Calculated properties

Compound, Symmetry, Case, Theory, Remark, Result, experiment
tetragonal NiAu8, No. 139, +1% uniaxial strain along [100], DFT-r2SCAN, -, density of states within about 0.2 eV of the Fermi energy 0.374 states/eV per atom; strain energy Es 0.280 meV/atom; tension-positive uniaxial stress 0.534 GPa, -
hexagonal barium fluoride, -, at 16 GPa, TPSSh, -, photon energy at which the absorption coefficient reaches 10 μm⁻¹ 8.608 eV; reflectance R at λ = 589 nm 6.417 %; index of refraction n for 589 nm light 1.679; Im(ñ) at 589 nm 0.000; index of refraction n for 193 nm light 1.813; Im(ñ) at 193 nm 0.000, BaF2 (Fm-3m) at ambient pressure: refractive index 1.4 (at 10000 nm)
Ga4Al3N4As3, Imm2, -, DFT-r2SCAN, -, density of states within about 0.4 eV of the Fermi energy 0.074 states/eV per atom; Hill-averaged shear modulus GH 71.42 GPa; Young's modulus E in the Hill approximation 180.3 GPa; isotropic Poisson ratio (VRH) 0.263; HV (empirical estimate) 10.78 GPa; polycrystalline P-wave velocity 6.625 km/s, -
trigonal Hf3ZrSb2As2, No. 164, +1.5% biaxial strain in the (10-10) plane, DFT-r2SCAN, -, volume per atom 22.1 Å³ per atom, -
Zr2WReS8, Pmm2, +1.5% shear strain between [100] and [001], r²SCAN+rVV10, -, mean nearest-neighbor separation 2.433 Å; min. Re–1NN distance 2.405 Å; first-shell Re bond distance (max.) 2.412 Å, -
trigonal CV2, No. 164, "+2% biaxial strain in the (11-20) plane, other dimensions held", v2-sregTM, "doubtful: the average over energy may be far from the value at the Fermi level itself, and can even change the other way", density of states within about 0.2 eV of the Fermi energy 0.455 states/eV per atom, -
hexagonal Ti5Ta, No. 189, "+2.4% uniaxial strain along [0001], other dimensions held", HSE12s, -, computed band gap 0.00 eV, -
cubic NbNi3Te4, No. 215, -, DFT-PBEsol, -, lattice parameter a 5.660 Å; volumetric mass density 7.138 g/cm^3; mean nearest-neighbor separation 2.549 Å, -
C3H7NO2Se, P212121, -, r²SCAN+D3(BJ), -, effective mass of electrons 1.96 mₑ, -
monoclinic Sn6SSeTe4, No. 8, -, MACE-MPA-0 (machine-learned potential), -, bulk modulus 10 GPa, -
tetragonal NpRu2Ge2, No. 139, -, TASK, -, magnetic moment 0.78 μB per atom, -
orthorhombic SnSi4C3Ge2, No. 44, -1% biaxial strain in the (100) plane, r²SCAN+rVV10, -, "density of states within about 0.2 eV of the Fermi energy 0.145 states/eV per atom; strain energy Es 1.499 meV/atom; average in-plane normal stress (+ tensile, − compressive) -1.403 GPa", -
monoclinic MgCdPbSnTe4, No. 10, on the lattice of MgZnPbSnTe4, DFT-HSE06, -, computed band gap 0.00 eV, -
monoclinic NaHO, P21/m, -, DFT-HSE06, -, enthalpy of formation -1.36 eV atom⁻¹, NaHO (Cmcm): formation enthalpy -425.8 kJ/mol (298 K)
monoclinic C6H7N3O3, No. 14, +1.6% biaxial strain in the (001) plane, rVV10, -, computed band gap 2.99 eV, -
TaW2Mo3Co7, R3m, -, PET-OMat-S (machine-learned potential), -, enthalpy of formation -0.06 eV atom⁻¹, -
monoclinic Sr3MoO6, No. 14, "+2% biaxial strain in the (100) plane, other dimensions held", DFT-PBEsol, -, "strain energy Es 8.117 meV/atom; average in-plane normal stress (+ tensile, − compressive) 4.554 GPa", -
rhombohedral Be2Zn5S7, No. 160, "+3% biaxial strain in the (0001) plane, other dimensions held", PBEsol+D4, -, computed smallest direct gap 2.416 eV, -
Co2TaN3, C2/m, -, DFT-r2SCAN, -, density of states within about 0.4 eV of the Fermi energy 0.590 states/eV per atom, -
cubic ScMnIr4, No. 216, on the lattice of ScMnNi4, rMS-RPBEl, -, magnetic moment 0.71 μB per atom, -
orthorhombic Zn3STe2, No. 21, C222 order, PET-OMat-S (machine-learned potential), -, volume per atom 23.6 Å³ per atom, -
orthorhombic HIrS2, No. 31, -, revPBE0, -, photon energy at which the absorption coefficient reaches 10 μm⁻¹ 2.732 eV; index of refraction n for 193 nm light 1.972; Im(ñ) at 193 nm 1.505, -
CaNiO2, P4/mmm, -, PBEsol+SOC, doubtful, magnetic moment 0.12 μB per atom, -
LaPdGa2, Cmcm, -, BEEF-vdW, -, volume per atom 22.0 Å³ per atom, -
rhombohedral MnPt7, No. 166, -, DFT-r2SCAN, -, c44 68.16 GPa; maximum local spin moment 4.288 μB; isotropic Poisson ratio (VRH) 0.363; polycrystalline P-wave velocity 4.242 km/s; aggregate shear-wave velocity VS 1.965 km/s; Debye temperature (elastic) 266.2 K, -
chalcopyrite cadmium silicon arsenide, -, -, DFT-HSE06, -, lattice parameter a 5.913 Å; c-axis lattice parameter 10.95 Å; volumetric mass density 5.037 g/cm^3; mean nearest-neighbor separation 2.435 Å; min. As–1NN distance 2.363 Å; first-shell As bond distance (max.) 2.651 Å, "a = 5.884, c = 10.882 Å (chalcopyrite, 298 K), density 5.12 g/cm³ (chalcopyrite, from lattice constants)"
monoclinic TaNb3AsP3, No. 8, -, DFT-r2SCAN, -, enthalpy of formation -1.00 eV atom⁻¹, -
trigonal AgAuNiSb, No. 156, -, HISS+SOC, -, volume per atom 18.0 Å³ per atom, -
In4NPBi2, P3m1, at 8 GPa, DFT-PBEsol, -, lattice parameter a 3.354 Å; c-axis lattice parameter 18.25 Å; volumetric mass density 8.617 g/cm^3; mean nearest-neighbor separation 2.523 Å; min. In–1NN distance 2.091 Å; first-shell In bond distance (max.) 3.354 Å, -
tetragonal Ta8Nb2MoW, No. 139, -, SG4, -, density of states within about 0.4 eV of the Fermi energy 1.160 states/eV per atom, -
tetragonal Ru2Co11NiZn2, No. 139, +1% biaxial strain in the (001) plane, SOGGA11, -, magnetic moment 0.67 μB per atom, -
tetragonal RuNi3Al4, No. 123, -, DFT-HSE06, -, c33 263.7 GPa; c44 126.1 GPa; isotropic Poisson ratio (VRH) 0.277; polycrystalline P-wave velocity 6.915 km/s; aggregate shear-wave velocity VS 3.843 km/s; Debye temperature (elastic) 554.8 K, -